Computed values

compound; space group; system; method; mean relative phonon linewidth at room temperature (BTE, r2SCAN, one element's mass changed) [%]; wave-like tunneling fraction of the lattice thermal conductivity at room temperature from the Boltzmann transport equation in r2SCAN with the mass of one element altered [%]; r2SCAN BTE 4ph share of heat-carrying phonon scattering at room temperature with mass substitution on one element [%]; phonon mean free path at 50% cumulative lattice thermal conductivity at room temperature (BTE, r2SCAN, one element's mass changed) [nm]
Pt2Ho5Te2; Cmcm; temperature: 300, mass of: Ho, mass: 16.0; Boltzmann equation in r²SCAN, with Ho's mass set to 16; 2.50; 7.00; 10.0; 28.4